Computed values

Crystal	Case	Method	Remark	Result
F/NH-terminated amorphous Si$_3$N$_4$ (4.3 F nm⁻², 4.3 NH nm⁻²)	reaction N-H* + Ru(EtCp)2 → N-Ru(EtCp)* + EtCpH (Ru(EtCp)2 = bis(ethylcyclopentadienyl)ruthenium), 1.16 nm² supercell	r2SCAN+rVV10	not checked against measurements; its edge-sharing tetrahedra may be unusually reactive; one patch of a glass that a learned potential made; the slab has a lower form	ΔE, separated reactants → adsorbed products 0.62 eV; reaction energy between isolated reactants and isolated products 2.42 eV; desorption energy E$_{des}$ of the gas-phase product 1.80 eV
bare Mo(110)	reaction MoCl5 → MoCl5* (between the inhibitors) at a full inhibitor layer of hexanethiol (bound by HexSH → C6H13S* + ½ H2; 5.9 per nm²), less one molecule per cell,, 1.54 nm² cell	optB88-vdW//r2SCAN+rVV10	not checked against measurements; the adsorbed precursor is ionized, so this holds only at about one per cell; the inhibitors move aside, over an unknown barrier; the reference layer relaxed to a lower form; the top may be a constrained point on the way into the layer	ΔE‡ (from the adsorbed state) 0.66 eV
amorphous HfO$_2$ slab terminated by 6.7 F per nm²	reaction F* + MoO2Cl2 → MoO2FCl2* (bound by one of its O in the place of that F), 1.19 nm² supercell	r2SCAN+rVV10	not checked against measurements; one patch of a glass that a learned potential made; the slab has a lower form	ΔE, separated reactants → adsorbed products -1.02 eV
methyl-functionalized amorphous SiO$_2$ (model of SiOCH) with 2.8 Si-CH$_3$/nm² and 1.4 OH/nm²	bis(hexafluoroacetylacetonato)copper adsorbed, 2.90 nm² slab cell, gas phase at 10 Pa	transition-state theory on r2SCAN+rVV10	not checked against measurements; one patch of a glass that a learned potential made; the slab may have a lower form	log10(equilibrium coverage) of the molecularly adsorbed species at 250 °C, as a fraction of sites and with reactions neglected -3.5
Si(100)-(2×1), with one H on each dimer atom, carrying the product of Si-H* + MoCp2H2 → Si-MoH2(C5H5)* + CpH	H2 adsorbed, 1.18 nm² supercell	transition-state theory on HSE06-D3(BJ)//r2SCAN+rVV10	not checked against measurements; the precursor's own reaction is doubtful	150 °C rate constant for desorption as the intact molecule, as log10(k/s⁻¹) 11.5; 250 °C rate constant for desorption as the intact molecule, as log10(k/s⁻¹) 11.5; 350 °C rate constant for desorption as the intact molecule, as log10(k/s⁻¹) 11.4; 450 °C rate constant for desorption as the intact molecule, as log10(k/s⁻¹) 11.3
Cu(111) (clean surface)	HfCl4 adsorbed on a full inhibitor layer of 1-hexene (bound by BuCHCH2 → C6H11* + ½ H2; 2.7 per nm²), 1.48 nm² supercell	r2SCAN+rVV10	-	minimum Hf(molecule)–H(inhibitor) distance 3.09 Å; z(Hf, precursor) − z(top heavy atom, undisturbed layer) 0.5 Å; net molecular charge in the adsorbed state (Bader partitioning) -0.02 e
W(110) (clean surface)	reaction [C4H9S]* + AlEt3 → Et* + [C4H9S]AlEt2 (AlEt3 = triethylaluminium) at a full inhibitor layer of butanethiol (bound by BuSH → C4H9S* + ½ H2; 6.1 per nm²), less one molecule per cell,, 1.48 nm² slab cell, gas phase at 10 Pa	transition-state theory on optB88-vdW//r2SCAN+rVV10	not checked against measurements; from a constrained structure, not a true saddle; its electronic state is in doubt; the reference layer relaxed to a lower form; the separated products may be too high; with estimated vibrations	log10(net TOF / s⁻¹) at 150 °C, without competing reactions -15.4; log10(net TOF / s⁻¹) at 250 °C, without competing reactions -11.7; log10(net TOF / s⁻¹) at 350 °C, without competing reactions -9.9
amorphous MoO$_3$ with an OH density of 4.1 nm⁻², as a model of native Mo oxide	tetrakis(dimethylamido)hafnium adsorbed on a full inhibitor layer of 3-hexyne (bound by hexyne + H* → C6H11*; 2.7 per nm²), less one molecule per cell,, 1.46 nm² supercell	r2SCAN+rVV10	not checked against measurements; one patch of a glass that a learned potential made	molecular ΔE$_{ads}$ (negative for binding) -1.08 eV